Simulation summary

(O₂)_i in amorphous In–Ga–Zn–O (In:Ga:Zn = 5:1:6), at a site next to a void, relaxing in charge state 0 to triplet O₂ with one O–Zn bond of 2.27 Å and the other O not bonded to any metal
functional: DD-PBE0
remark: a learned potential made the glass; not checked against measurements, and a related check on crystals missed; one site in one model
transition level below conduction band (0/-2): 0.87 eV
transition level below conduction band (0/-1): 1.02 eV
transition level below conduction band (-1/-2): 0.72 eV

amorphous MoO₃ slab with a surface OH density of 4.1 per nm², modeling the native oxide on molybdenum, reaction O-H* + Hf(OiPr)4 → O-Hf(OiPr)3* + iPrOH (Hf(OiPr)4 = tetraisopropoxohafnium), 10 Pa gas pressure, 1.46 nm² cell
functional: transition-state theory on HSE06-D3(BJ)//r2SCAN+rVV10
remark: r2SCAN+rVV10 missed its lab check on sticking probabilities; an upper limit; includes a rearrangement of the surface; no saddle was found; one patch of a glass that a learned potential made; with estimated vibrations
log10 of the net rate per site in s⁻¹, ignoring competing reactions (150 °C): 4.1
log10 of the net rate per site in s⁻¹, ignoring competing reactions (250 °C): 4.1
log10 of the net rate per site in s⁻¹, ignoring competing reactions (350 °C): 4.0
log10 of the net rate per site in s⁻¹, ignoring competing reactions (450 °C): 3.7